| Compound | Symmetry | System | Theory | Result |
|---|---|---|---|---|
| rhombohedral RbGeBr<sub>3</sub> | R3m | - | r²SCAN+rVV10 | maximum electromechanical coupling coefficient k_t² 35.4 %; maximum longitudinal piezoelectric strain coefficient 94.2 pC/N; maximum longitudinal piezoelectric stress coefficient 1.32 C m⁻²; maximum longitudinal piezoelectric voltage coefficient 307.6 mV m/N; hydrostatic piezoelectric charge coefficient 71.9 pC/N; largest shear piezoelectric strain constant 78.2 pC/N |
| cubic Na<sub>3</sub>LaS<sub>3</sub> | I4<sub>1</sub>32 | - | r²SCAN | G 13.8 GPa; modulus of elasticity 34.3 GPa |
| rhombohedral AgBiSe<sub>2</sub> | R-3m | - | HSE06 | calculated minimum vertical gap between the valence and conduction bands 1.37 eV |
| orthorhombic BaCaGe | Pnma | - | r²SCAN | magnetic moment 0.00 μ_B/atom |
| rhombohedral CaMg<sub>4</sub>Sb<sub>2</sub>Te<sub>2</sub> | R-3m | - | optB86b-vdW | cell volume per atom 27.4 Å³ per atom |
| chalcopyrite CdSiAs<sub>2</sub> | - | temperature: 300, grain: 50 | r²SCAN+rVV10 | highest principal lattice thermal conductivity (LTC) at 300 K from an r2SCAN phonon BTE calculation 7.65 W m⁻¹ K⁻¹; κ<sub>lat</sub> along the lowest-conductivity axis (T = 300 K, BTE, r²SCAN) 6.99 W m⁻¹ K⁻¹; κ<sub>L</sub>,max/κ<sub>L</sub>,min at 300 K (r2SCAN, BTE) 1.09; lattice contribution to the thermal conductivity at 300 K (directional average, single isotope per element, r2SCAN + BTE) 7.54 W m⁻¹ K⁻¹; average relative linewidth ⟨Γ/ω⟩ at 300 K from the r2SCAN phonon Boltzmann equation 1.0 %; phonon MFP at 50% of cumulative κ<sub>L</sub> at 300 K from the Boltzmann transport equation with r2SCAN 212.7 nm |
| tetragonal Ba<sub>5</sub>Ga | P4/mmm | - | r²SCAN | calculated density 3.80 g/cc; atomization energy per atom 2.32 eV per atom; DOS(E<sub>F</sub>) 0.836 per eV per atom |
| orthorhombic HfTiH<sub>3</sub> | Pma2 | - | r²SCAN | formation energy from the elements -0.50 eV per atom |
| hexagonal CaPtP | P-6m2 | - | r²SCAN, from the optical spectrum | Drude plasma frequency 5.44 eV |
| orthorhombic Na<sub>5</sub>SbS<sub>4</sub>Cl<sub>2</sub> | Amm2 | - | r²SCAN, of the electrons alone, at long wavelengths | double refraction 0.079; real part of the refractive index 1.789 |
| CaThCoH5 | I4mm | - | r²SCAN | formation energy from the elements -0.44 eV per atom |
| AgCdVO4 | P-421m | - | r²SCAN | calculated density 4.68 g/cc; energy relative to competing phases 96 meV per atom; atomization energy per atom 4.52 eV per atom |
| monoclinic InAlCl<sub>6</sub> | C2 | - | HSE06 | calculated band gap 5.21 eV |
| Li2PdF | R-3m | - | PBEsol | electrical resistivity of a square nanowire 8 nm wide at 300 K 10.6 μΩ-cm |
| orthorhombic NO<sub>2</sub>Cl | Pmmn | - | HSE06 | calculated band gap 4.45 eV |
| TeO2 | P21/c | - | r²SCAN | maximum eigenvalue of the hole effective-mass tensor 3.74 m_0; splitting between the top two valence bands at the VBM 0.36 eV; minimum CB to CB+1 separation ΔE<sub>min</sub> around the CBM 0.42 eV; smallest energy separation to the next band among states near the valence band maximum 0.18 eV; average intralayer effective mass of electrons at the r²SCAN level 0.55 m_0 |